Calculated properties

| crystal | theory | shortest bond from adsorbate Ru to surface Ru [Å] | shortest bond from adsorbate C to surface Ru [Å] | longest Ru-C bond length within the adsorbate [Å] | longest C-C bond length within the adsorbate [Å] |
|---|---|---|---|---|---|
| Ru(cyclo[CCHCHCHCH])Cp adsorbed on Ru(0001) | rev-vdW-DF2 | 2.57 | 2.07 | 2.30 | 1.48 |